With DFT-r2SCAN, we obtain for MgZr2Ru5B2 (space group P4/mbm) a ħω_p of 3.27 eV, an rms electron group velocity at E_F of 2.70 ×10⁵ m/s, a ρλ of 13.9 ×10⁻¹⁶ Ω m², a lowest free-carrier plasma energy of 2.40 eV, a Drude plasma energy (maximum over directions) of 4.53 eV and a resistivity–mean free path product along the best axis of 8.33 ×10⁻¹⁶ Ω m².